Computed values

compound & system & theory & remark & result \\
\hline
aqueous equilibrium [La(H2O)9]³⁺ + Cl⁻ ⇌ [LaCl(H2O)7]²⁺ + 2 H2O & - & PBE0-D3(BJ)/SMD//B3LYP-D4 with no outer waters & the same calculation in ωB97M-V/SMD missed its lab check; the method's mean absolute error on like measurements is 8.8 log units & log10 of the stability constant at 25 °C 5.1 \\
the aqueous equilibrium [Sn(H2O)5]²⁺ + C2H3N3 ⇌ [Sn(C2H3N3)(H2O)3]²⁺ + 2 H2O & ligand, in any protonation state: 1,2,4-triazole & r²SCAN-D4/SMD//B3LYP-D4 with 12 explicit outer waters & the same calculation in ωB97M-V/SMD missed its lab check; the method's mean absolute error on like measurements is 1.9 log units & log10 of the stability constant at 25 °C -0.1 \\
aqueous-phase ligand exchange equilibrium [Y(H$_{2}$O)$_{8}$]³⁺ + NH$_{2}$OH ⇄ [Y(NH$_{2}$OH)(H$_{2}$O)$_{7}$]³⁺ + H$_{2}$O & ligand, in any protonation state: hydroxylamine & DLPNO-CCSD(T)/CBS//B3LYP-D4 plus ωB97M-V/SMD solvation with no outer waters & the same calculation in ωB97M-V/SMD missed its lab check; the method's mean absolute error on like measurements is 9.5 log units & log10 of the stability constant at 25 °C 0.2 \\
formation of [In(C$_{2}$H$_{7}$NO)$_{2}$(H$_{2}$O)$_{2}$]³⁺ from [In(C$_{2}$H$_{7}$NO)(H$_{2}$O)$_{4}$]³⁺ and C$_{2}$H$_{7}$NO in aqueous solution with release of 2 H$_{2}$O & ligand, in any protonation state: ethanolamine & PBE0-D3(BJ)/SMD//B3LYP-D4 with no outer waters & the same calculation in ωB97M-V/SMD missed its lab check; the method's mean absolute error on like measurements is 8.8 log units & log10 of the stability constant at 25 °C 8.8 \\
aqueous complexation equilibrium Cu(H$_{2}$O)$_{4}$⁺ + NH$_{3}$ = Cu(NH$_{3}$)(H$_{2}$O)$_{2}$⁺ + 2 H$_{2}$O & - & ωB97M-V/C-PCM//B3LYP-D4 with no outer waters & the same calculation in ωB97M-V/SMD missed its lab check & log10 of the stability constant at 25 °C 7.8 \\
the aqueous equilibrium [Au(H2O)4]³⁺ + NO3⁻ ⇌ [Au(NO3)(H2O)3]²⁺ + H2O & ligand, in any protonation state: nitrate & LC-ωPBE-D3(BJ)/SMD//B3LYP-D4 with no outer waters & the same calculation in ωB97M-V/SMD missed its lab check; the method's mean absolute error on like measurements is 8.8 log units & log10 of the stability constant at 25 °C 9.8 \\
ligand substitution [In(H$_{2}$O)$_{6}$]³⁺ + C$_{7}$H$_{4}$O$_{3}$²⁻ → [In(C$_{7}$H$_{5}$O$_{3}$)(OH)(H$_{2}$O)$_{4}$]⁺ + H$_{2}$O in water & ligand, in any protonation state: salicylate & ωB97M-V/SMD//B3LYP-D4 with no outer waters & this method missed its lab check; the method's mean absolute error on like measurements is 8.1 log units & log10 of the stability constant at 25 °C 29.7; Δ$_{r}$G° at 25 °C -169.7 kJ mol⁻¹ \\
aqueous conversion of [Ag(H$_{2}$O)$_{4}$]⁺ and C$_{6}$H$_{5}$N$_{3}$ into [Ag(C$_{6}$H$_{5}$N$_{3}$)(H$_{2}$O)$_{3}$]⁺ and H$_{2}$O & ligand, in any protonation state: benzotriazole & ωB97M-V/SMD//B3LYP-D4 with 12 explicit outer waters & this method missed its lab check; the method's mean absolute error on like measurements is 1.8 log units & log10 of the stability constant at 25 °C 0.4; Δ$_{r}$G° at 25 °C -2.1 kJ mol⁻¹ \\
[La(H$_{2}$O)$_{9}$]3+ + H$_{3}$SiO$_{4}$- = [La(H$_{3}$SiO$_{4}$)(H$_{2}$O)$_{7}$]2+ + 2 H$_{2}$O (aqueous) & ligand, in any protonation state: silicate & ωB97M-V/SMD//B3LYP-D4 with no outer waters & this method missed its lab check; the method's mean absolute error on like measurements is 8.1 log units & log10 of the stability constant at 25 °C 8.6; Δ$_{r}$G° at 25 °C -49.3 kJ mol⁻¹ \\
the aqueous equilibrium [Cu(H2O)4]⁺ + C5H7O2⁻ ⇌ [Cu(C5H7O2)(H2O)] + 3 H2O & ligand, in any protonation state: acetylacetonate & ωB97M-V/C-PCM//B3LYP-D4 with no outer waters & the same calculation in ωB97M-V/SMD missed its lab check & log10 of the stability constant at 25 °C 12.9 \\
aqueous equilibrium [Au(H2O)2]⁺ + C3H2O4²⁻ ⇌ [Au(C3H3O4)(OH)]⁻ + H2O & ligand, in any protonation state: malonate & DLPNO-CCSD(T)/CBS//B3LYP-D4 plus ωB97M-V/SMD solvation with no outer waters & the same calculation in ωB97M-V/SMD missed its lab check; the method's mean absolute error on like measurements is 9.5 log units & log10 of the stability constant at 25 °C 15.7 \\
aqueous equilibrium [HfCl(H2O)7]³⁺ + Cl⁻ ⇌ [HfCl2(H2O)5]²⁺ + 2 H2O & - & LC-ωPBE-D3(BJ)/SMD//B3LYP-D4 with no outer waters & the same calculation in ωB97M-V/SMD missed its lab check; the method's mean absolute error on like measurements is 8.8 log units & log10 of the stability constant at 25 °C 9.7 \\
aqueous-phase ligand exchange equilibrium [In(C$_{3}$H$_{4}$N$_{2}$)(H$_{2}$O)$_{5}$]³⁺ + C$_{3}$H$_{4}$N$_{2}$ ⇄ [In(C$_{3}$H$_{4}$N$_{2}$)$_{2}$(H$_{2}$O)$_{4}$]³⁺ + H$_{2}$O & ligand, in any protonation state: pyrazole & r²SCAN-D4/SMD//B3LYP-D4 with no outer waters & the same calculation in ωB97M-V/SMD missed its lab check; the method's mean absolute error on like measurements is 8.8 log units; a structure keeps a stray imaginary mode & log10 of the stability constant at 25 °C 2.7 \\
aqueous equilibrium [GaCl4]⁻ + Cl⁻ ⇌ [GaCl5]²⁻ & - & ωB97M-V/SMD//B3LYP-D4 with 12 explicit outer waters plus a DLPNO-CCSD(T) correction found without them & the same calculation in ωB97M-V/SMD missed its lab check; the method's mean absolute error on like measurements is 2.3 log units; a species often fell apart among outer waters & log10 of the stability constant at 25 °C -7.1 \\
complex formation equilibrium C$_{6}$H$_{5}$N$_{3}$ + [Ni(H$_{2}$O)$_{6}$]²⁺ ⇌ [Ni(C$_{6}$H$_{5}$N$_{3}$)(H$_{2}$O)$_{5}$]²⁺ + H$_{2}$O in aqueous medium & ligand, in any protonation state: benzotriazole & r²SCAN-D4/SMD//B3LYP-D4 with 12 explicit outer waters & the same calculation in ωB97M-V/SMD missed its lab check; the method's mean absolute error on like measurements is 1.9 log units & log10 of the stability constant at 25 °C 2.2 \\
the aqueous equilibrium [FeF(H2O)5]²⁺ + F⁻ ⇌ [FeF2(H2O)4]⁺ + H2O & - & LC-ωPBE-D3(BJ)/SMD//B3LYP-D4 with no outer waters & the same calculation in ωB97M-V/SMD missed its lab check; the method's mean absolute error on like measurements is 8.8 log units & log10 of the stability constant at 25 °C 22.0 \\
aqueous complexation reaction [FeCl(H$_{2}$O)$_{5}$]⁺ + Cl⁻ = [FeCl$_{2}$(H$_{2}$O)$_{4}$]⁰ + H$_{2}$O & - & ωB97M-V/SMD//B3LYP-D4 with 12 explicit outer waters & this method missed its lab check; the method's mean absolute error on like measurements is 1.8 log units & log10 of the stability constant at 25 °C 0.5; Δ$_{r}$G° at 25 °C -2.6 kJ mol⁻¹ \\
solution-phase equilibrium C$_{2}$H$_{8}$N$_{2}$ + [Zn(H$_{2}$O)$_{6}$]²⁺ ⇌ [Zn(C$_{2}$H$_{8}$N$_{2}$)(H$_{2}$O)$_{4}$]²⁺ + 2 H$_{2}$O (solvent: water) & ligand, in any protonation state: ethylenediamine & ωB97M-V/SMD//B3LYP-D4 with 12 explicit outer waters & this method missed its lab check; the method's mean absolute error on like measurements is 1.8 log units; a structure keeps a stray imaginary mode & log10 of the stability constant at 25 °C 10.7; Δ$_{r}$G° at 25 °C -61.1 kJ mol⁻¹ \\
aqueous-phase complex formation equilibrium [Bi(H$_{2}$O)$_{8}$]³⁺ + H$_{2}$PO$_{4}$⁻ ⇄ [Bi(H$_{2}$PO$_{4}$)(H$_{2}$O)$_{7}$]²⁺ + H$_{2}$O & ligand, in any protonation state: phosphate & ωB97M-V/SMD//B3LYP-D4 with 12 explicit outer waters & this method missed its lab check; the method's mean absolute error on like measurements is 1.8 log units & log10 of the stability constant at 25 °C 2.8; Δ$_{r}$G° at 25 °C -15.9 kJ mol⁻¹ \\
complex formation equilibrium NH$_{2}$OH + [Zn(H$_{2}$O)$_{6}$]²⁺ ⇌ [Zn(NH$_{2}$OH)(H$_{2}$O)$_{5}$]²⁺ + H$_{2}$O in aqueous medium & ligand, in any protonation state: hydroxylamine & PBE0-D3(BJ)/SMD//B3LYP-D4 with no outer waters & the same calculation in ωB97M-V/SMD missed its lab check; the method's mean absolute error on like measurements is 8.8 log units; a structure keeps a stray imaginary mode & log10 of the stability constant at 25 °C 1.8 \\
the aqueous equilibrium [Sn(NH3)3(H2O)2]²⁺ + NH3 ⇌ [Sn(NH3)4]²⁺ + 2 H2O & - & ωB97M-V/SMD//B3LYP-D4 with 12 explicit outer waters plus a DLPNO-CCSD(T) correction found without them & the same calculation in ωB97M-V/SMD missed its lab check; the method's mean absolute error on like measurements is 2.3 log units & log10 of the stability constant at 25 °C 1.1 \\
aqueous complex formation ([Cu(H$_{2}$O)$_{6}$]^2+ + C$_{3}$H$_{3}$N$_{2}$^- = [Cu(C$_{3}$H$_{4}$N$_{2}$)(OH)(H$_{2}$O)$_{3}$]^+ + 2 H$_{2}$O) & ligand, in any protonation state: pyrazole & PBE0-D3(BJ)/SMD//B3LYP-D4 with no outer waters & the same calculation in ωB97M-V/SMD missed its lab check; the method's mean absolute error on like measurements is 8.8 log units & log10 of the stability constant at 25 °C 20.1 \\
aqueous-phase complex formation equilibrium [Ga(H$_{2}$O)$_{6}$]³⁺ + C$_{6}$H$_{5}$O⁻ ⇄ [Ga(C$_{6}$H$_{5}$O)(H$_{2}$O)$_{5}$]²⁺ + H$_{2}$O & ligand, in any protonation state: phenolate & ωB97M-V/C-PCM//B3LYP-D4 with no outer waters & the same calculation in ωB97M-V/SMD missed its lab check & log10 of the stability constant at 25 °C 24.2 \\
aqueous-phase ligand exchange equilibrium [Al(H$_{2}$O)$_{6}$]³⁺ + NH$_{2}$OH ⇄ [Al(NH$_{2}$OH)(H$_{2}$O)$_{5}$]³⁺ + H$_{2}$O & ligand, in any protonation state: hydroxylamine & r²SCAN-D4/SMD//B3LYP-D4 with 12 explicit outer waters & the same calculation in ωB97M-V/SMD missed its lab check; the method's mean absolute error on like measurements is 1.9 log units & log10 of the stability constant at 25 °C 4.7 \\